Computed values

orthorhombic intermetallic Cu$_{3}$Ga (001) surface (space group #59) by r²SCAN → surface energy 1.20 J/m2
monoclinic Ca$_{3}$MgTi$_{8}$F$_{40}$ (calcium magnesium titanium fluoride) (space group #8), (111) surface plane by r²SCAN → surface energy 0.20 J/m2